Computed values

rhombohedral PbCdSe2 in No. 166 by PET-OMAD-S (machine-learned potential) → elastic constant C44 28.61 GPa, Poisson's ratio (Hill average) 0.317, longitudinal speed of sound in a polycrystal 3.357 km/s, transverse speed of sound in a polycrystal 1.738 km/s, elastic Debye temperature 197.6 K
Ba2Mn2OSe2F2 in I4/mmm, no spin by r2SCAN (remark: doubtful: it includes the strain energy of another functional's geometry) → energy relative to the ferromagnetic start 2539 meV per Mn atom
orthorhombic Ti3Co2NiSi3 in No. 38, +3% axial strain along [100] at fixed cross-section by PBE → density of states within about 0.2 eV of the Fermi level 0.724 states/eV per atom
monoclinic AlBN2 in No. 8 by rev-vdW-DF2 → lattice constant a 13.55 Å, lattice constant b 2.705 Å, lattice constant c 7.884 Å, density 2.693 g/cm³, mean distance to the nearest neighbour 1.574 Å, β of the conventional cell 122.6 °
hexagonal ScNbInC in No. 186 by SevenNet-0 (machine-learned potential) → formation energy -0.60 eV/atom
spinel CdCr2S4 in No. 227, FM ordering by PBEsol → net magnetic moment 0.86 μB/atom; vs expt.: CdCr2S4 (spinel, Fd-3m): saturation moment per atom = 0.86 μB
tetragonal SnVGe2 in No. 115 by HSE06 → largest spin moment on one atom 1.500 μB
monoclinic RuNiGeSi in No. 6 by LDA → density of states within about 0.2 eV of the Fermi level 0.386 states/eV per atom